{"compound": "tetragonal NaI3O8", "space_group": "#81", "method": "PBE", "cell volume per atom [Å3/atom]": 17.2}
{"compound": "Cu3Au-type MnPt3(111)", "system": "slab thickness = 4.4 Å", "method": "PBE", "DOS within ~0.2 eV of EF [states/eV per atom]": 1.111, "spin polarization near the Fermi level [%]": 5.48, "max. atomic spin moment ms [Bohr magnetons]": 3.888}